formula, symmetry, theory, volume [Å³ per atom]
Y3InCN, P63mc, r2SCAN meta-GGA, 20.1